First-principles data

Calculations on trigonal ordered Sn1.5Ge0.5C (P3m1, trigonal) with PBE yield an electronic density of states near the Fermi level (within about 0.4 eV) of 0.154 states/eV per atom.

Calculations on monoclinic Zr2TiSnS8 (P2/m, monoclinic) (+1.5% uniaxial strain along [100]) with PBE+D3(BJ) yield an electronic density of states near the Fermi level (within about 0.4 eV) of 0.131 states/eV per atom, an E_strained − E_unstrained of 1.663 meV atom⁻¹ and an axial stress under uniaxial loading (tensile positive) of 1.751 GPa.

With r²SCAN, we obtain for hexagonal ZrCo6Ge6 (P6/mmm, hexagonal) (+1.6% biaxial strain in the (11-20) plane, other dimensions held) an electronic density of states near the Fermi level (within about 0.4 eV) of 0.598 states/eV per atom.

Calculations on hexagonal Zr3Si3Sb8 (P-6, hexagonal) with BLYP yield an electronic density of states near the Fermi level (within about 0.4 eV) of 0.601 states/eV per atom.